Calculated properties

crystal & space group & system & functional & remark & result \\
\hline
m-HfO$_{2}$ (-101) slab in vacuum (P21/c, 8 cation layers) & - & with 3 H2O taken up on each face per 35 Å² cell & r2SCAN+rVV10 & not checked against measurements; sensitive to the arrangement of H; the k-mesh can miss a band edge & ionization potential (IP) at the face with the higher vacuum level 6.41 eV; IP (surface with the lower vacuum level) 6.34 eV; electron affinity referenced to the higher of the slab's two vacuum levels 1.74 eV; lower-vacuum-level-side electron affinity 1.67 eV; computed bandgap energy (counting any surface states) 4.67 eV \\
(110) face of rutile GeO$_{2}$ without adsorbates & - & etch step *Ge + *OH + HF(g) → *Ge-F + H2O(g) (HF turning OH into H2O; once the site has reacted with 1 HF), 1.07 nm² cell & r2SCAN+rVV10 & sensitive to the slab's thickness & product-state length of the new Ge-F bond 1.73 Å \\
a-HfO$_{2}$ on monolayer MoS$_{2}$ & - & O atom (bonded to 1 H at 1.01 Å and 3 Hf at 2.23 to 2.28 Å; bonded to the added H; 3.7 Å into the amorphous HfO2 from the interface) at interstitial H (charge +1; 3.7 Å into the amorphous HfO2 from the interface) in a stack & HSE06 on HSE06+D3(BJ) geometries & one small model of the interface & IAO atomic charge of oxygen in the electronic ground state -0.79 e \\
polar orthorhombic Hf$_{0.5}$Zr$_{0.5}$O$_{2}$ with both Ge substitution (3.12% of cation sites) and uncompensated O-site vacancies (1.56% of O sites) & - & stress-free, one quasi-random Zr16Hf15GeO63 cell, single domain, axis 1 the long one and 3 along the polarization as counted from fluorite & r2SCAN+rVV10 & not checked against measurements & piezo coefficient d33 -2.8 pm/V; piezo coefficient d31 -2.6 pm/V; piezo coefficient d32 -2.8 pm/V; piezo coefficient d15 -4.9 pm/V; piezo coefficient d24 7.5 pm/V; substrate-clamped piezoelectric response d33,f along c -4.47 pm/V \\
bare RuAl(110) surface & - & surface Ru atom (bonded to H, 6 Al and 4 Ru; 0.1 Å above the adsorbate-free surface's top heavy atom) beside intact adsorbed SiMe4, coverage 1.00 per nm² & RPBE ΔSCF on r2SCAN+rVV10 geometries & its lab check passed, but had no case like this; its calibration, in a metal, may not carry over & binding energy E$_{b}$ of the ruthenium 3d5/2 level with respect to the Fermi energy after calibration to one experimental line 278.63 eV \\
amorphous InGaZnO4 of low density (4.75 g/cm³) & - & O atom (bonded to 3 In; 3.38 Å from the defect) at interstitial H (charge +1; as a hydroxyl; nearest metals In at 2.7 Å, In at 2.8 Å, Zn at 2.9 Å, In at 3.2 Å and In at 3.6 Å) & r2SCAN & such values missed their lab check; a learned potential made the glass; includes a lasting rearrangement of the glass; the sign means little, as η is near 1 & C_Q(¹⁷O) -3.88 MHz; EFG asymmetry parameter η 0.97 \\
Al$_{2}$O$_{3}$(0001) (α phase, bare surface) & - & reaction Al* + CH3OH(g) → Al(OCH3)* + H* (on O) at a top Al atom (originally bonded to 3 O), 1.37 nm² cell & HSE06-D3(BJ)//r2SCAN+rVV10 & not checked against measurements & reaction energy of the ligand's uptake -1.76 eV \\
clean (111) surface of copper & - & Co(CO)3(NO) adsorbed, 0.88 nm² cell & r2SCAN+rVV10 & - & dipole moment change per cell upon adsorption (positive end outward = positive) -0.14 e Å; work function change ΔΦ on adsorption 0.31 eV; adsorption-energy ZPE correction -0.05 eV; ΔS$_{ads}$ (harmonic, 250 °C, 1 bar) -194 J/(mol K) \\
gaseous BMe(NEtMe)⁺ & - & singlet, cation of: (ethylmethylamido)(methyl)boron & ωB97X-D3(BJ) & - & Hirshfeld charge of the boron atom 0.41 e; Hirshfeld charge of the methyl ligand 0.17 e; q$_{Hirshfeld}$(NEtMe) 0.41 e \\
bare TiN(100) & - & intact adsorbed tBuCOOH, coverage 0.86 per nm² & r2SCAN on r2SCAN+rVV10 geometries & at best metastable, as a reacted form is lower & work function after adsorption 2.72 eV \\
Si (silicon) & Fd-3m & periodically ordered alloy containing 1 Ge_Si per 2 Si lattice sites, neutral SiGe cell of symmetry F-43m, in tension along [111], other stresses relaxed & r2SCAN & - & strain energy at 1% tensile strain 1.2 meV/atom; strain energy at 2.5% tensile strain 7.2 meV/atom; strain energy at 5% tensile strain 27.9 meV/atom; strain energy at 7.5% tensile strain 60.2 meV/atom; strain energy at 10% tensile strain 102.6 meV/atom; strain energy at 12.5% tensile strain 152.5 meV/atom \\
elementary step C$_{2}$H$_{5}$* → CH$_{3}$* + CH$_{2}$* over (Ni,Si)-terminated NiSi(010) indexed with b < a < c & - & - & rev-vdW-DF2 & not checked against measurements & reaction energy with each species adsorbed separately -0.39 eV \\
diffusion of the Al self-interstitial along the metastable form of the coincidence interface of NiAl(110) with N-terminated wurtzite AlN(000-1) & - & matched at 8:11 surface cells, rotated by 12.4°, AlN strained by 3.7% and -2.7% & PBEsol & the same calculation in r2SCAN missed its lab check; an idealized interface; the defect's lowest form includes an antisite, and might come apart; a path might leave an antisite behind; may depend on the cell's width; the clean interface may be only metastable & migration barrier along [001] 2.97 eV; lowest activation energy for migration along the boundary minus that in the bulk 1.19 eV; migration barrier in the easiest direction minus the bulk's, plus the segregation energy -4.42 eV \\
polar orthorhombic zirconium oxide & - & point defect Cd$_\text{Zr}$ & HSE06 & a further charge may be stable & highest stable charge q 0.00 e; lowest thermodynamically stable charge state -2 e \\
CHC adsorbed at the (011) face of PtSi with Si termination (axis convention b < a < c) & - & - & RPBE//rev-vdW-DF2 & the same calculation in rev-vdW-DF2 missed its lab check & reaction energy of formation from gaseous CH$_{4}$ and gaseous H$_{2}$ 3.81 eV \\
clean (0001) surface of ruthenium & - & reaction [C5H7O2]* + Ru(cymene)(chd) → [C5H7O2]Ru(cymene)* + chd (Ru(cymene)(chd) = (1,3-cyclohexadiene)(p-cymene)ruthenium) at a full inhibitor layer of acetylacetone (enol) (bound by Hacac → C5H7O2* + ½ H2; 2.5 per nm²), less one molecule per cell,, 1.57 nm² cell, gas at 10 Pa & transition-state theory on r2SCAN+rVV10 & not checked against measurements; from a constrained structure, not a true saddle; the true top may be higher; with estimated vibrations & log10 of the forward prefactor in s⁻¹ at 250 °C, with the adsorbed state as the initial state 12.3; log10 of the rate constant from the adsorbed state in s⁻¹ at 250 °C 3.4 \\
perovskite CaTiO3 with 5 Sn for Ti in 8 formula units & - & one quasi-random cell, stress-free, space group P1, pseudocubic axes a ≤ b ≤ c, single domain at 0 K and fixed strain & r2SCAN+rVV10 with PBEsol's Born charges and ε∞ & this method missed its lab check; r2SCAN+rVV10 overestimates undoped CaTiO3's permittivity & avg. static dielectric constant κ 27.3; static k-value in the a direction 34.9; static permittivity ε$_{b}$ 21.9; static permittivity ε$_{c}$ 25.1 \\
α-cristobalite SiO2(101) with 4.9 single silanols per nm² & - & etch step (*CH2)(*O)2SiF + HF(g) + NH3(g) → (*CH2)(*O)SiF2 + *OH + NH3(g) (HF breaking the Si-O back bond, with NH3 as the proton's relay; CH2 in place of one of the site's O neighbours), 1.63 nm² cell & r2SCAN+rVV10 & - & ΔZPE (separated reactants → TS) 0.20 eV; ZPVE term in ΔE$_{r}$ (sep. reactants → sep. products) 0.11 eV \\
F on O's site in free-standing monolayer SnO & - & - & dielectric-dependent range-separated hybrid r2SCAN & - & equilibrium charge state at midgap 1 e; highest accessible stable charge state q 1 e; minimum stable charge state -1 e \\
surface decomposition of SiBrI$_{2}$* to SiBrI* + I* on the Si termination of Mo$_{3}$Si(110) & - & - & r2SCAN+rVV10//rev-vdW-DF2 & not checked against measurements & reaction energy with each species adsorbed separately 0.02 eV \\
the aqueous equilibrium [ReO3(OH)(H2O)] ⇌ [ReO4]⁻ + H2O + H⁺ & - & - & ωB97M-V/SMD//B3LYP-D4 with 12 explicit outer waters plus a DLPNO-CCSD(T) correction found without them & the same calculation in ωB97M-V/SMD missed its lab check; the method's mean absolute error on like measurements is 1.9 log units; a species may have a lower form & acid dissociation exponent at 25 °C -5.8 \\
aqueous cleavage of the Si-H bond of Si-H on the dimer of a nine-atom cage cut from Si(100) and capped with H (a cluster model of silicon) by OH⁻ & - & 3 further explicit waters, etchant at 1 mol/L, associative path & LC-ωPBE-D3(BJ)/SMD//B3LYP-D4 & this method missed its lab check; the change with temperature is unreliable & log₁₀(k$_{TST}$/s⁻¹) per bond (80 °C, [etchant] = 1 M) -0.8 \\
β-silicon nitride & P6$_{3}$/m & point defect Sb$_\text{N}$, charge -1, spin 1/2, on the N site with 3 Si at a mean 1.74 Å, about Cs symmetry, nucleus: Si with 3 N at 1.76 to 1.83 Å and 1 Sb at 2.36 Å, with the most spin & HSE06 & this charge is never the stable one; the isotropic part lacks core polarization & isotropic HFCC of ²⁹Si -473 MHz; anisotropic ²⁹Si hyperfine constant b (A∥ = a + 2b) -31.4 MHz \\
interstitial H in amorphous Ga-Zn oxide (Ga:Zn = 2:1) & - & charge -1, as a hydroxyl whose O is bonded to Ga at 1.90 Å, Zn at 1.99 Å, Zn at 2.19 Å, with the next O 1.63 Å from H & r2SCAN & a learned potential made the glass; this method's wavenumbers just missed their lab check & O-H stretching mode frequency (harmonic) 2936 cm^-1; O–H bond distance 1.005 Å; q$_{Bader}$(H) 0.64 e \\
the gas-phase dissociative ionization e⁻ + RuO3 → RuO2 + O⁺ + 2 e⁻ & - & - & CCSD(T)//ωB97X-D3(BJ) & not checked against measurements; some of this molecule's thresholds have a large triples correction & 0 K thermochemical threshold energy 18.08 eV \\
cleavage of the In–N bond by HF in water for the In(OH)$_{2}$(H$_{2}$O)-NHIn(OH)$_{2}$(H$_{2}$O) cluster model of InN & - & 3 further explicit waters, etchant at 1 mol/L, a path on which the metal first binds the new group & ωB97M-V/C-PCM//B3LYP-D4 & this method missed its lab check; the metal has fewer neighbors than in many solids, so may react far more easily than its film; the metal may hold too few waters; ωB97M-V's barriers on metals are below measured ones; forms with a further bridge, which can be much lower, were left out & effective activation Gibbs energy at 25 °C (maximum rise above the lowest preceding minimum, reactants included) 83.2 kJ/mol; log₁₀(k$_{TST}$/s⁻¹) per bond (25 °C, [etchant] = 1 M) -1.8 \\
vacant Ga site holding 3 added H near the interface between amorphous HfO$_{2}$ and the amorphous InGa$_{3}$Zn$_{2}$O$_{8}$ beneath it & - & 3.0 Å into the amorphous InGa3Zn2O8 from interface 1 & HSE06 & one site in one model & net spin moment of the cell at charge 0 0.00 μ_B \\
3C-silicon carbide & F-43m & point defect V$_\text{Si}$, net spin 2 μB at charge 0 and 3 μB at charge -1, in a metastable form at charge 0 & HSE06 & may be a broken-symmetry spin state; such values missed their lab check & PL band width W(0 K) for electron capture by the 0 state 0.31 eV; free-to-bound emission linewidth at 0 K (hole capture in charge state -1) 0.31 eV \\
MgCl$_{2}$ bulk & R-3m & etch reaction MgCl2(s) + 2 C2H6(g) → Mg(C2H5)2(g) + 2 HCl(g) & r2SCAN+rVV10 & - & overall reaction energy per atom removed 7.75 eV \\
pristine tungsten (110) substrate & - & Cl atom (bonded to Si, and to W of the surface) of intact adsorbed SiMe3Cl, coverage 0.88 per nm² & r2SCAN ΔSCF on r2SCAN+rVV10 geometries & its lab check passed, but had no case like this; at best metastable, as a reacted form is lower & binding energy E$_{b}$ of the chlorine 2p3/2 level with respect to the Fermi energy after calibration to one experimental line 199.94 eV \\
TiSi$_{2}$ (titanium disilicide) & Fddd & C54 structure, axes b < a < c, in compression along [001], other stresses relaxed & r2SCAN & - & compressive load per unit instantaneous area at 12% axial shortening 66.0 GPa; compressive load per unit instantaneous area at 14% axial shortening 77.4 GPa \\
gas-phase dissociation GaMe(NH2) → Ga(NH2) + CH3 & - & - & B2GP-PLYP-D3(BJ)//ωB97X-D3(BJ) & not checked against measurements & BDE(0 K) 1.08 eV \\